Simulation summary

an unsupported 8-cation-layer (101) slab cleaved from ferroelectric o-Hf$_{0.5}$Zr$_{0.5}$O$_2$ (Pca21) (P$_s$ along c, interleaved Hf and Zr atomic layers, double-sided HCl adsorption, 1 per side per 37 Å² cell) was studied in one-shot HSE06 on r2SCAN+rVV10 orbitals and geometries (remark: not checked against measurements; it may have no barrier to the lower form; sensitive to the arrangement of H; only metastable; the k-mesh can miss a band edge), where its ionization potential of the positively poled surface equals 7.11 eV, its ionization energy of the negative polar surface equals 9.05 eV, its EA of the positively polarized surface equals 2.64 eV, its electron affinity χ of the negatively poled surface equals 4.57 eV and its calculated VBM–CBM gap (counting any surface states) equals 4.47 eV. an isolated slab with 6 metal-atom layers built from bulk non-polar Pbcn HfO$_2$ in the (010) orientation (planes indexed using lattice constants 4.9, 5.7, 5.2 Å, after adsorption of 2 H$_2$O on each face of the 25 Å² cell) was studied in r2SCAN+rVV10 (remark: not checked against measurements; it may have no barrier to the lower form; sensitive to the arrangement of H; only metastable; the k-mesh can miss a band edge), where its ionisation energy on the higher-vacuum-level side equals 6.74 eV, its IP (surface with the lower vacuum level) equals 6.71 eV, its depth of the conduction band minimum below the higher of the two surface vacuum levels equals 1.38 eV, its electron affinity of the surface with the lower vacuum level equals 1.35 eV and its calculated VBM–CBM gap (counting any surface states) equals 5.36 eV. Within r2SCAN+rVV10, a free-standing ($\bar{1}$11) slab of monoclinic (P21/c) HfO$_2$ with 6 cation layers (2 H$_2$O adsorbed per face, 2 Gd for Hf and 1 O vacancy per 44 Å² cell, dopants in the outermost cation layer) (remark: not checked against measurements; sensitive to the arrangement of H; the k-mesh can miss a band edge; 4f levels left out) is found to have an ionisation energy I for the face near the dopant sites of 5.07 eV, an energy from the valence band maximum to the vacuum level at the far face of 6.55 eV, a dopant-side electron affinity of 0.78 eV, a depth of the conduction band minimum below the vacuum level of the far face of 2.26 eV and a calculated VBM–CBM gap (counting any surface states) of 4.29 eV. C2/m β-Ga$_2$O$_3$ as a free-standing (100) film of 6 cation layers (indexed on a 12.2 × 3.0 × 5.8 Å cell, 2×1 cell, bare, doped with 1 Sn for Ga and 1 N for O per 35 Å² cell, dopants in the second cation layer) was studied in r2SCAN+rVV10 (remark: not checked against measurements; the k-mesh can miss a band edge), where its ionisation energy I for the face near the dopant sites equals 7.03 eV, its energy from the valence band maximum to the vacuum level at the far face equals 7.24 eV, its dopant-side electron affinity equals 4.37 eV, its depth of the conduction band minimum below the vacuum level of the far face equals 4.59 eV and its calculated VBM–CBM gap (counting any surface states) equals 2.65 eV. Within r2SCAN+rVV10, a free-standing (001) slab of monoclinic (P21/c) ZrO$_2$ with 6 cation layers (2 La_Zr and 1 V_O in a bare 2×1 cell of 54 Å², dopants in the first subsurface cation layer) (remark: not checked against measurements; includes a lasting rearrangement of the host; the k-mesh can miss a band edge) is found to have an ionisation energy I for the face near the dopant sites of 7.60 eV, an energy from the valence band maximum to the vacuum level at the far face of 8.12 eV, a dopant-side electron affinity of 3.47 eV, a depth of the conduction band minimum below the vacuum level of the far face of 3.99 eV and a calculated VBM–CBM gap (counting any surface states) of 4.13 eV. a substrate-free TiO$_2$ film (tetragonal rutile, P42/mnm) with (110) orientation and 6 layers of cations (2×1 cell, bare, doped with 2 N for O and 1 O vacancy per 38 Å² cell, dopants in the middle layers) was studied in r2SCAN+rVV10 (remark: not checked against measurements; the k-mesh can miss a band edge), where its ionisation energy on the higher-vacuum-level side equals 7.65 eV, its IP (surface with the lower vacuum level) equals 7.45 eV, its depth of the conduction band minimum below the higher of the two surface vacuum levels equals 5.50 eV, its electron affinity of the surface with the lower vacuum level equals 5.30 eV and its calculated VBM–CBM gap (counting any surface states) equals 2.15 eV. Within r2SCAN+rVV10, a free-standing (011) film of 8 cation layers cut from polar orthorhombic (Pca21) ZrO2 (polar axis c, bare) (remark: the same calculation in HSE06 missed its lab check; it may have no barrier to the lower form; only metastable; the k-mesh can miss a band edge) is found to have an E$_{vac}$ − E$_{VBM}$(bulk) at the positive polar surface of 5.34 eV and an ionization energy from the bulk VBM at the negative polar surface of 7.05 eV. Within one-shot HSE06 on r2SCAN+rVV10 orbitals and geometries, a free-standing (11$\bar{2}$0) film of 8 cation layers cut from hexagonal (P-3m1) La$_2$O$_3$ (planes indexed using lattice constants 3.9, 3.9, 6.1 Å, after adsorption of 4 H$_2$O on each face of the 41 Å² cell) (remark: this method missed its lab check; some molecules are loosely bound and turn easily; sensitive to the arrangement of H; the k-mesh can miss a band edge) is found to have a depth of the bulk valence band maximum below the higher of the two surface vacuum levels of 6.34 eV and an ionization energy from the bulk VBM at the surface with the lower vacuum level of 6.16 eV. an unsupported 6-cation-layer (010) slab cleaved from ferroelectric o-ZrO$_2$ (Pca21) (2×1 surface cell, polar axis c, bare, 2 Gd on the Zr sublattice and 1 O vacancy per 54 Å² cell, defects in the middle layers) was studied in r2SCAN+rVV10 (remark: not checked against measurements; the doped film is only metastable; the k-mesh can miss a band edge; 4f levels left out), where its ionisation energy on the higher-vacuum-level side equals 8.00 eV, its IP (surface with the lower vacuum level) equals 7.88 eV, its depth of the conduction band minimum below the higher of the two surface vacuum levels equals 4.43 eV, its electron affinity of the surface with the lower vacuum level equals 4.31 eV and its calculated VBM–CBM gap (counting any surface states) equals 3.57 eV. a free-standing (110) film of 6 cation layers cut from rutile (P42/mnm) SnO2 (2×1 cell, bare) was studied in one-shot HSE06 on r2SCAN+rVV10 orbitals and geometries (remark: not checked against measurements; the k-mesh can miss a band edge), where its average ionization potential of the two surfaces equals 8.65 eV, its electron affinity E$_{vac}$ − E$_C$ (avg. of both sides) equals 6.25 eV and its calculated VBM–CBM gap (counting any surface states) equals 2.40 eV. Within one-shot HSE06 on r2SCAN+rVV10 orbitals and geometries, an unsupported 6-cation-layer (001) slab cleaved from ferroelectric o-Hf$_{0.5}$Zr$_{0.5}$O$_2$ (Pca21) (polar axis c, Hf and Zr in alternate planes, 1×2 cell, with 2 × (OH⁻ added on the positive face and H⁺ added on the negative face), doped with 1 Ta for Hf and 1 N for O per 53 Å² cell, dopants in the outermost cation layer at the polarization's positive face) (remark: not checked against measurements; includes a lasting rearrangement of the host; sensitive to the arrangement of H; the k-mesh can miss a band edge) is found to have an ionization potential of the positively poled surface of 7.20 eV, an ionization energy of the negative polar surface of 6.68 eV, an EA of the positively polarized surface of 2.05 eV, an electron affinity χ of the negatively poled surface of 1.53 eV and a calculated VBM–CBM gap (counting any surface states) of 5.15 eV. a free-standing (001) slab of monoclinic (P21/c) ZrO$_2$ with 6 cation layers (Mg-doped on Zr sites in a 2×1 cell, 1 Mg and 1 O vacancy per 54 Å² cell, bare, dopants in the outermost cation layer) was studied in r2SCAN+rVV10 (remark: not checked against measurements; the k-mesh can miss a band edge), where its ionisation energy I for the face near the dopant sites equals 7.25 eV, its energy from the valence band maximum to the vacuum level at the far face equals 7.83 eV, its dopant-side electron affinity equals 3.25 eV, its depth of the conduction band minimum below the vacuum level of the far face equals 3.82 eV and its calculated VBM–CBM gap (counting any surface states) equals 4.00 eV. Within r2SCAN+rVV10, an unsupported 6-cation-layer (010) slab cleaved from ferroelectric o-Hf$_{0.5}$Zr$_{0.5}$O$_2$ (Pca21) (polar axis c, Hf and Zr in alternate planes, 2×1 cell, bare, doped with 1 Sr for Hf and 1 O vacancy per 53 Å² cell, dopants in the outermost cation layer) (remark: not checked against measurements; the k-mesh can miss a band edge) is found to have an ionisation energy I for the face near the dopant sites of 6.57 eV, an energy from the valence band maximum to the vacuum level at the far face of 8.08 eV, a dopant-side electron affinity of 2.55 eV, a depth of the conduction band minimum below the vacuum level of the far face of 4.06 eV and a calculated VBM–CBM gap (counting any surface states) of 4.02 eV. Within one-shot HSE06 on r2SCAN+rVV10 orbitals and geometries, a free-standing (101) film of 6 cation layers cut from tetragonal (P42/nmc) ZrO2 (indexed on a 3.6 × 3.6 × 5.2 Å cell, with 2 H2O taken up on each face, doped with 2 Al for Zr and 1 O vacancy per 45 Å² cell, dopants in the outermost cation layer) (remark: not checked against measurements; includes a lasting rearrangement of the host; sensitive to the arrangement of H; the k-mesh can miss a band edge) is found to have an ionisation energy I for the face near the dopant sites of 7.89 eV, an energy from the valence band maximum to the vacuum level at the far face of 7.67 eV, a dopant-side electron affinity of 2.03 eV, a depth of the conduction band minimum below the vacuum level of the far face of 1.81 eV and a calculated VBM–CBM gap (counting any surface states) of 5.86 eV. Within one-shot HSE06 on r2SCAN+rVV10 orbitals and geometries, an unsupported 6-cation-layer (001) slab cleaved from ferroelectric o-Hf$_{0.5}$Zr$_{0.5}$O$_2$ (Pca21) (P ∥ c, Hf/Zr layer-ordered, 1×2 supercell, passivated by 2 OH⁻ on the +P face and 2 H⁺ on the −P face, 2 Ga_Hf + 1 V_O per 53 Å², dopants in the central layers) (remark: not checked against measurements; the doped film is only metastable; includes a lasting rearrangement of the host; sensitive to the arrangement of H; the k-mesh can miss a band edge) is found to have an ionization potential of the positively poled surface of 7.62 eV, an ionization energy of the negative polar surface of 7.78 eV, an EA of the positively polarized surface of 2.29 eV, an electron affinity χ of the negatively poled surface of 2.45 eV and a calculated VBM–CBM gap (counting any surface states) of 5.33 eV. Within one-shot HSE06 on r2SCAN+rVV10 orbitals and geometries, a free-standing ($\bar{1}$11) slab of monoclinic (P21/c) ZrO$_2$ with 6 cation layers (bare, doped with 1 Nb for Zr and 1 N for O per 44 Å² cell, dopants in the outermost cation layer) (remark: not checked against measurements; the k-mesh can miss a band edge) is found to have an ionisation energy I for the face near the dopant sites of 7.44 eV, an energy from the valence band maximum to the vacuum level at the far face of 7.59 eV, a dopant-side electron affinity of 2.64 eV, a depth of the conduction band minimum below the vacuum level of the far face of 2.79 eV and a calculated VBM–CBM gap (counting any surface states) of 4.80 eV. the 5-cation-layer CeO$_2$(111) slab (fluorite, Fm-3m) in vacuum (ε$_{xx}$ = ε$_{yy}$ = +2%, clean slab) was studied in one-shot HSE06 on r2SCAN+rVV10 orbitals and geometries (remark: this method missed its lab check; the k-mesh can miss a band edge), where its average bulk-referenced IP of the two surfaces equals 7.05 eV. Within r2SCAN+rVV10, a free-standing wurtzite (P6_3mc) AlN(0001) slab with 7 cation layers (2×2 supercell, 3 × (OH⁻ on the +P face, H⁺ on the −P face), 1 Lu_Al per 33 Å² cell in the outermost −P cation layer) (remark: not checked against measurements; sensitive to the arrangement of H; the k-mesh can miss a band edge; 4f levels left out) is found to have an ionization potential of the positively poled surface of 5.37 eV, an ionization energy of the negative polar surface of 3.81 eV, an EA of the positively polarized surface of 2.45 eV, an electron affinity χ of the negatively poled surface of 0.89 eV and a calculated VBM–CBM gap (counting any surface states) of 2.92 eV. Within one-shot HSE06 on r2SCAN+rVV10 orbitals and geometries, a free-standing (111) film of 6 cation layers cut from polar orthorhombic (Pca21) HfO2 (polar axis c, 1×2 cell, with 2 × (OH⁻ added on the positive face and H⁺ added on the negative face), doped with 1 Si for Hf per 90 Å² cell, dopants in the middle layers) (remark: not checked against measurements; sensitive to the arrangement of H; the k-mesh can miss a band edge) is found to have an ionization potential of the positively poled surface of 7.25 eV, an ionization energy of the negative polar surface of 6.98 eV, an EA of the positively polarized surface of 1.48 eV, an electron affinity χ of the negatively poled surface of 1.22 eV and a calculated VBM–CBM gap (counting any surface states) of 5.76 eV. a free-standing wurtzite (P6_3mc) ZnO(0001) slab with 7 cation layers (2×2 cell, with 2 × (OH⁻ added on the positive face and H⁺ added on the negative face), doped with 2 N for O and 1 O vacancy per 36 Å² cell, dopants in the outermost cation layer at the polarization's positive face) was studied in one-shot HSE06 on r2SCAN+rVV10 orbitals and geometries (remark: not checked against measurements; sensitive to the arrangement of H; the k-mesh can miss a band edge), where its ionization potential of the positively poled surface equals 5.11 eV, its ionization energy of the negative polar surface equals 4.92 eV, its EA of the positively polarized surface equals 3.31 eV, its electron affinity χ of the negatively poled surface equals 3.12 eV and its calculated VBM–CBM gap (counting any surface states) equals 1.80 eV. Within one-shot HSE06 on r2SCAN+rVV10 orbitals and geometries, an unsupported 6-cation-layer (010) slab cleaved from ferroelectric o-HfO$_2$ (Pca21) (polar axis c, 2×1 cell, bare, doped with 1 Ti for Hf per 53 Å² cell, dopants in the second cation layer at the face with the higher vacuum level before doping) (remark: not checked against measurements; the k-mesh can miss a band edge) is found to have an ionization energy of the face with the higher pre-doping vacuum level of 8.76 eV, an IE on the side of the slab with the lower vacuum level before doping of 8.88 eV, an electron affinity at the face with the higher vacuum level before doping of 3.76 eV, an electron affinity at the face with the lower vacuum level before doping of 3.87 eV and a calculated VBM–CBM gap (counting any surface states) of 5.01 eV. a freestanding (101)-oriented tetragonal ZrO$_2$ (P42/nmc) thin film with a thickness of 6 cation layers (1 Ca on Zr sites and 1 O vacancy per 45 Å² cell, dopants in the innermost layers, clean surfaces, indices of the 3.6 × 3.6 × 5.2 Å bulk cell) was studied in r2SCAN+rVV10 (remark: not checked against measurements; the doped film is only metastable; the k-mesh can miss a band edge), where its ionisation energy on the higher-vacuum-level side equals 7.15 eV, its IP (surface with the lower vacuum level) equals 6.87 eV, its depth of the conduction band minimum below the higher of the two surface vacuum levels equals 2.91 eV, its electron affinity of the surface with the lower vacuum level equals 2.63 eV and its calculated VBM–CBM gap (counting any surface states) equals 4.24 eV. an unsupported 6-cation-layer (111) slab cleaved from ferroelectric o-Hf$_{0.5}$Zr$_{0.5}$O$_2$ (Pca21) (polar axis c, Hf and Zr in alternate planes, 1×2 cell, with 2 × (OH⁻ added on the positive face and H⁺ added on the negative face), doped with 1 Si for Hf per 91 Å² cell, dopants in the outermost cation layer at the polarization's negative face) was studied in r2SCAN+rVV10 (remark: not checked against measurements; sensitive to the arrangement of H; the k-mesh can miss a band edge), where its ionization potential of the positively poled surface equals 6.58 eV, its ionization energy of the negative polar surface equals 6.25 eV, its EA of the positively polarized surface equals 2.50 eV, its electron affinity χ of the negatively poled surface equals 2.17 eV and its calculated VBM–CBM gap (counting any surface states) equals 4.08 eV. Within r2SCAN+rVV10, the 6-cation-layer unsupported (101) slab of anatase TiO$_2$ (space group I41/amd) (La-doped on Ti sites in a 2×1 cell, 2 La and 1 O vacancy per 39 Å² cell, bare, dopants in the outermost cation layer) (remark: not checked against measurements; the k-mesh can miss a band edge) is found to have an ionisation energy I for the face near the dopant sites of 6.32 eV, an energy from the valence band maximum to the vacuum level at the far face of 7.36 eV, a dopant-side electron affinity of 3.98 eV, a depth of the conduction band minimum below the vacuum level of the far face of 5.02 eV and a calculated VBM–CBM gap (counting any surface states) of 2.34 eV. a free-standing (110) film of 4 cation layers cut from rutile (P42/mnm) GeO2 (2×1 cell, with 4 HF taken up on each face per 36 Å² cell) was studied in r2SCAN+rVV10 (remark: not checked against measurements; some molecules are loosely bound and turn easily; sensitive to the arrangement of H; the k-mesh can miss a band edge), where its average ionization potential of the two surfaces equals 8.63 eV, its electron affinity E$_{vac}$ − E$_C$ (avg. of both sides) equals 5.68 eV and its calculated VBM–CBM gap (counting any surface states) equals 2.95 eV. Within one-shot HSE06 on r2SCAN+rVV10 orbitals and geometries, a free-standing (100) film of 8 cation layers cut from rock salt (Fm-3m) GaN (2×2 cell, with 3 H2O taken up on each face per 36 Å² cell) (remark: this method missed its lab check; it may have no barrier to the lower form; sensitive to the arrangement of H; only metastable; the k-mesh can miss a band edge) is found to have an average bulk-referenced IP of the two surfaces of 5.28 eV. a free-standing (111) slab of monoclinic (P21/c) HfO$_2$ with 6 cation layers (bare film, 1 Hf replaced by La with 1 H at interstitial sites per 49 Å², dopants one cation layer below the surface) was studied in one-shot HSE06 on r2SCAN+rVV10 orbitals and geometries (remark: not checked against measurements; the k-mesh can miss a band edge), where its ionisation energy I for the face near the dopant sites equals 7.30 eV, its energy from the valence band maximum to the vacuum level at the far face equals 7.59 eV, its dopant-side electron affinity equals 1.88 eV, its depth of the conduction band minimum below the vacuum level of the far face equals 2.16 eV and its calculated VBM–CBM gap (counting any surface states) equals 5.42 eV. a free-standing (110) film of 6 cation layers cut from rutile (P42/mnm) SnO2 (2×1 cell, bare, doped with 2 In for Sn and 1 O vacancy per 43 Å² cell, dopants in the middle layers) was studied in one-shot HSE06 on r2SCAN+rVV10 orbitals and geometries (remark: not checked against measurements; the k-mesh can miss a band edge), where its average ionization potential of the two surfaces equals 8.64 eV, its electron affinity E$_{vac}$ − E$_C$ (avg. of both sides) equals 6.43 eV and its calculated VBM–CBM gap (counting any surface states) equals 2.21 eV. Within r2SCAN+rVV10, a free-standing ($\bar{1}$11) slab of monoclinic (P21/c) HfO$_2$ with 6 cation layers (In-doped in the first subsurface cation layer, 2 In on Hf sites and 1 oxygen vacancy per 44 Å², unpassivated) (remark: not checked against measurements; includes a move of the O vacancy to the surface; the k-mesh can miss a band edge) is found to have an ionisation energy I for the face near the dopant sites of 6.02 eV and a dopant-side electron affinity of 2.72 eV. Within one-shot HSE06 on r2SCAN+rVV10 orbitals and geometries, a substrate-free TiO$_2$ film (tetragonal rutile, P42/mnm) with (110) orientation and 6 layers of cations (p(2×1), clean surfaces, 1 Ce on Ti sites per 38 Å², dopants in the top cation layer) (remark: not checked against measurements; the k-mesh can miss a band edge) is found to have an ionisation energy I for the face near the dopant sites of 6.55 eV and an energy from the valence band maximum to the vacuum level at the far face of 8.32 eV. Within one-shot HSE06 on r2SCAN+rVV10 orbitals and geometries, an unsupported 6-cation-layer (100) slab cleaved from ferroelectric o-Hf$_{0.5}$Zr$_{0.5}$O$_2$ (Pca21) (P ∥ c, alternating Hf/Zr planes, 1×2 supercell, unpassivated, 2 Dy_Hf + 1 V_O per 51 Å² cell, dopants in the subsurface cation layer of the face with the lower pre-doping vacuum level) (remark: not checked against measurements; the doped film is only metastable; the k-mesh can miss a band edge; 4f levels left out) is found to have an ionization energy of the face with the higher pre-doping vacuum level of 8.36 eV, an IE on the side of the slab with the lower vacuum level before doping of 7.79 eV, an electron affinity at the face with the higher vacuum level before doping of 3.47 eV, an electron affinity at the face with the lower vacuum level before doping of 2.90 eV and a calculated VBM–CBM gap (counting any surface states) of 4.89 eV. a substrate-free TiO$_2$ film (tetragonal rutile, P42/mnm) with (110) orientation and 6 layers of cations (Gd-doped on Ti sites in a 2×1 cell, 2 Gd and 1 O vacancy per 38 Å² cell, bare, dopants in the outermost cation layer) was studied in one-shot HSE06 on r2SCAN+rVV10 orbitals and geometries (remark: not checked against measurements; includes a lasting rearrangement of the host; the k-mesh can miss a band edge; 4f levels left out), where its ionisation energy I for the face near the dopant sites equals 7.79 eV and its energy from the valence band maximum to the vacuum level at the far face equals 8.27 eV.